Calculated properties

* two adjacent substitutional C atoms on Se sites within the same Se layer of suspended single-layer 2H-WSe2: rev-vdW-DF2 stable defect charge q (E_F = midgap) 0.00 e
* isolated Ge adatom on an unsupported hBN monolayer: HSE stable defect charge q (E_F = midgap) 0.00 e, maximum stable defect charge q_max 1 e, stable charge state, min. -1 e